Calculations on Si_S defect in a free-standing 1T-HfS₂ monolayer with r2SCAN+rVV10+SOC (remark: depends on the cell's size; one charge is never the lowest in HSE06 (negative U); such values missed their lab check) yield a (1+/0) CTL above the VBM of 1.13 eV, a (1+/0) CTL below the CBM of 0.43 eV and a charge-state transition energy E(+1/0) on the absolute vacuum scale of -5.51 eV.

With r2SCAN+rVV10+SOC, we obtain for Se on Mo's site in free-standing monolayer 2H-MoSe2 (remark: an unsure charge correction; such values missed their lab check) a (1-/2-) CTL above the VBM of 2.09 eV, a (1-/2-) CTL below the CBM of -0.62 eV and a charge-state transition energy E(-1/-2) on the absolute vacuum scale of -3.39 eV.

With r2SCAN with HSE06 band edges, we obtain for a N interstitial in B3 aluminum phosphide (remark: a lower state may be missing) a (1+/0) CTL above the VBM of 0.53 eV, a (1+/0) CTL below the CBM of 1.75 eV, a (0/1-) CTL above the VBM of 1.68 eV and a (0/1-) CTL below the CBM of 0.61 eV.

Calculations on Ir on W's site in 2H-WS2 (P63/mmc) with G0W0 from r2SCAN + r2SCAN+rVV10 relaxation energies (remark: spin-orbit coupling matters here, and is left out; less sure for a partly filled d or f shell; not converged with the cell's size; not checked against measurements) yield a (1+/0) CTL above the VBM of 0.30 eV and a (0/1-) CTL above the VBM of 0.83 eV.

Calculations on a H interstitial paired with O-site C in monoclinic hafnium oxide (#14) (ground-state structure at each charge state q) with r²SCAN (remark: its two charges lie on unlike sites or axes; not checked against measurements) yield a (1+/1-) CTL above the VBM of 2.07 eV, a shift per unit pressure of the (+1/-1) defect level measured from the valence band edge, ET − EV of 16 meV/GPa and a pressure coefficient of the (+1/-1) transition level relative to the conduction band, as depth below the CBM of -10 meV/GPa.

Calculations on an extra Al atom in amorphous SiO2 of low density (mean over cells' lowest sites) with r²SCAN (remark: not checked against measurements; the glass is a bond-switching model) yield a (1+/0) CTL above the VBM of 4.01 eV.

With G0W0 from r2SCAN + r2SCAN relaxation energies, we obtain for P on O's site in YAG (Y3Al5O12) (Ia-3d) (remark: the host's gap may be too narrow; not converged with the cell's size; not checked against measurements) a (1+/0) CTL above the VBM of 4.28 eV and a (0/1-) CTL above the VBM of 4.38 eV.

With DD-RSH-CAM, we obtain for S-site Ge in 3R-molybdenum disulfide (#160) (at the 3a Wyckoff position with 3 Mo nearest neighbours, average distance 2.40 Å) (remark: not converged with the cell's size) a (0/1-) CTL above the VBM of 0.16 eV and a (0/1-) CTL below the CBM of 1.22 eV.

With r2SCAN+rVV10+SOC, we obtain for an adatom of Fe on free-standing monolayer 2H-WSe2 (remark: such values missed their lab check) a (1+/0) CTL above the VBM of 0.52 eV, a (1+/0) CTL below the CBM of 0.89 eV, a charge-state transition energy E(+1/0) on the absolute vacuum scale of -4.57 eV, a (0/1-) CTL above the VBM of 1.71 eV, a (0/1-) CTL below the CBM of -0.29 eV and a charge-state transition energy E(0/-1) on the absolute vacuum scale of -3.38 eV.

With DD-RSH-CAM, we obtain for Zn-site Rh in zincite (zinc oxide) (remark: less sure for a partly filled d or f shell; a charge may not be stable; the host's gap may be too wide) a (2+/1+) CTL above the VBM of 1.65 eV, a (2+/1+) CTL below the CBM of 2.30 eV, a (1+/0) CTL above the VBM of 1.88 eV and a (1+/0) CTL below the CBM of 2.06 eV.

With HSE06, we obtain for an adatom of F on free-standing monolayer arsenene (buckled honeycomb) (remark: such values missed their lab check) a (0/1-) CTL above the VBM of 1.35 eV, a (0/1-) CTL below the CBM of 0.92 eV and a charge-state transition energy E(0/-1) on the absolute vacuum scale of -4.51 eV.

With dielectric-dependent range-separated hybrid r2SCAN, we obtain for adjacent S vacancies on opposite sides of the layer in free-standing monolayer 1T-SnS₂ (remark: a charge is only barely stable; such values missed their lab check) a (1-/2-) CTL above the VBM of 3.55 eV, a (1-/2-) CTL below the CBM of 0.04 eV and a charge-state transition energy E(-1/-2) on the absolute vacuum scale of -4.48 eV.

With HSE06, we obtain for Cu_int inside the layer in free-standing InSe monolayer (remark: a shallow level, mostly set by the cell's size; depends on the cell's size; the same atoms are lower as another defect; such values missed their lab check) a (1+/0) CTL above the VBM of 1.87 eV, a (1+/0) CTL below the CBM of 0.40 eV and a charge-state transition energy E(+1/0) on the absolute vacuum scale of -4.57 eV.

Calculations on C-site Pt in 4H-silicon carbide (at the 2a Wyckoff position with 4 Si nearest neighbours, average distance 1.89 Å) with r2SCAN with HSE06 band edges (remark: spin-orbit coupling matters here, and is left out; less sure for a partly filled d or f shell; the host's gap may be too narrow) yield a (2+/1+) CTL above the VBM of 2.09 eV, a (2+/1+) CTL below the CBM of 1.05 eV, a (1+/0) CTL above the VBM of 2.38 eV and a (1+/0) CTL below the CBM of 0.76 eV.

With r2SCAN+rVV10, we obtain for Nb replacing one Mo atom in an isolated Janus MoSSe monolayer of 2H type (remark: such values missed their lab check) a (1+/0) CTL above the VBM of -0.25 eV, a (1+/0) CTL below the CBM of 1.92 eV, a charge-state transition energy E(+1/0) on the absolute vacuum scale of -6.13 eV, a (0/1-) CTL above the VBM of 0.52 eV, a (0/1-) CTL below the CBM of 1.15 eV and a charge-state transition energy E(0/-1) on the absolute vacuum scale of -5.36 eV.

With HSE06, we obtain for an adatom of Ge on free-standing puckered monolayer GeSe (remark: such values missed their lab check) a (2+/1+) CTL above the VBM of 0.14 eV, a (2+/1+) CTL below the CBM of 1.77 eV and a charge-state transition energy E(+2/+1) on the absolute vacuum scale of -4.97 eV.

With HSE06, we obtain for a vacancy of Zr in HfZrO4 (Pc) (an ordered alloy, in its lowest form at each charge) (remark: not checked against measurements) a (2-/4-) CTL above the VBM of 1.98 eV.

Calculations on C on Ge's site next to a vacancy of Ge in diamond-cubic Ge (Fd-3m) (net spin 0 μB at charge 0 and 1 μB at charge -1) with HSE06 (remark: the spin is unsure; may be a broken-symmetry spin state) yield a (0/1-) CTL above the VBM of 0.16 eV and a (0/1-) CTL below the CBM of 0.63 eV.

Calculations on a N interstitial in alpha-germanium telluride (#160) with DD-RSH-CAM (remark: a charge may not be stable; a lower state may be missing; spin-orbit coupling matters here, and is left out; this method missed its lab check) yield a (1-/3-) CTL above the VBM of 0.33 eV and a (1-/3-) CTL below the CBM of 0.22 eV.

Calculations on Ga-site Si paired with P-site O in cubic gallium phosphide (ground-state structure at each charge state q) with r²SCAN (remark: the pair may not be bound; not checked against measurements) yield a (2+/0) CTL above the VBM of 0.60 eV, a shift per unit pressure of the (+2/0) defect level measured from the valence band edge, ET − EV of -44 meV/GPa and a pressure coefficient of the (+2/0) transition level relative to the conduction band, as depth below the CBM of 25 meV/GPa.

With r2SCAN+rVV10, we obtain for Zn_Sn in free-standing monolayer SnO (remark: such values missed their lab check) a (1+/0) CTL above the VBM of -0.32 eV, a (1+/0) CTL below the CBM of 3.73 eV, a charge-state transition energy E(+1/0) on the absolute vacuum scale of -6.17 eV, a (0/1-) CTL above the VBM of 2.88 eV, a (0/1-) CTL below the CBM of 0.53 eV and a charge-state transition energy E(0/-1) on the absolute vacuum scale of -2.97 eV.

With HSE06 + a hydrogenic model with r2SCAN's band mass, we obtain for Ga-site P in monoclinic gallium oxide (Wyckoff position 4i, 4-fold coordinated by O, average bond length 1.85 Å) (remark: the host's gap may be too narrow) a (2+/1+) CTL above the VBM of 4.10 eV, a (2+/1+) CTL below the CBM of 0.12 eV, a (1+/0) CTL above the VBM of 4.19 eV and a (1+/0) CTL below the CBM of 0.03 eV.

Calculations on Ge-site Be in tetragonal ordered Ge₀.₂₅Si₀.₇₅ (#115) (chemically ordered alloy) with HSE06 (remark: may be too deep; this method missed its lab check) yield a (1-/2-) CTL above the VBM of 0.56 eV and a (1-/2-) CTL below the CBM of 0.36 eV.

With r2SCAN+rVV10+SOC, we obtain for SH substituting for Te in freestanding monolayer 2H-MoTe₂ (remark: such values missed their lab check) a (1+/0) CTL above the VBM of 0.58 eV, a (1+/0) CTL below the CBM of 0.46 eV, a charge-state transition energy E(+1/0) on the absolute vacuum scale of -4.36 eV, a (0/1-) CTL above the VBM of 1.15 eV, a (0/1-) CTL below the CBM of -0.11 eV and a charge-state transition energy E(0/-1) on the absolute vacuum scale of -3.80 eV.

Calculations on O_i in a-Ga-Zn-O (Ga:Zn = 1:5) (site that at defect charge 0 hosts a peroxo group, with three O–Zn bonds of 2.01, 2.05 and 2.08 Å from one O and two of 2.00 and 2.14 Å from the other) with HSE06 (relaxed in HSE06) (remark: a learned potential made the glass; not checked against measurements, and a related check on crystals missed; one site in one model; includes a lasting rearrangement of the glass) yield a (0/2-) CTL above the VBM of 1.46 eV.

Calculations on a Si interstitial in cubic scandium oxide with r2SCAN with HSE06 band edges (remark: a lower state may be missing; a charge may not be stable; the host's gap may be too narrow) yield a (0/1-) CTL above the VBM of 4.78 eV, a (0/1-) CTL below the CBM of 0.91 eV, a (1-/2-) CTL above the VBM of 4.84 eV and a (1-/2-) CTL below the CBM of 0.85 eV.

Calculations on Al-site As in wurtzite aluminum nitride (ground-state structure at each charge state q) with HSE06 (remark: not checked against measurements) yield a (0/2-) CTL above the VBM of 4.57 eV, a shift per unit pressure of the (0/-2) defect level measured from the valence band edge, ET − EV of 22 meV/GPa and a pressure coefficient of the (0/-2) transition level relative to the conduction band, as depth below the CBM of 22 meV/GPa.

Calculations on B on Ga's site next to a vacancy of Ga in wurtzite GaN (P63mc) (net spin 2 μB at charge +1 and 3 μB at charge 0) with r²SCAN (remark: the same atoms are lower as another defect; may be a broken-symmetry spin state; the spin is unsure; this method missed its lab check) yield a (1+/0) CTL above the VBM of 0.11 eV and a (1+/0) CTL below the CBM of 2.25 eV.

Calculations on S on F's site in α-AlF3 (R-3c) with HSE06 (remark: an unsure finite-size correction; the carriers may be the host's own; a charge may not be stable; the host's gap may be too narrow; not checked against measurements) yield a (5+/4+) CTL above the VBM of 1.18 eV and a (5+/4+) CTL below the CBM of 9.35 eV.

Calculations on B-site Sb in zinc-blende boron phosphide (#216) with r2SCAN with HSE06 band edges (remark: an unsure finite-size correction) yield a (2+/1+) CTL above the VBM of 1.09 eV and a (2+/1+) CTL below the CBM of 0.87 eV.

With r2SCAN with HSE06 band edges + a hydrogenic model with r2SCAN's band mass, we obtain for interstitial Si in rutile GeO2 (P42/mnm) (remark: a lower state may be missing; the host's gap may be too narrow) a (1+/0) CTL above the VBM of 3.73 eV and a (1+/0) CTL below the CBM of 0.02 eV.

Calculations on a Ru interstitial in zeta-niobium pentoxide with DD-RSH-CAM (remark: a lower state may be missing; less sure for a partly filled d or f shell; this method missed its lab check) yield a (2+/1+) CTL above the VBM of 4.31 eV and a (2+/1+) CTL below the CBM of 0.65 eV.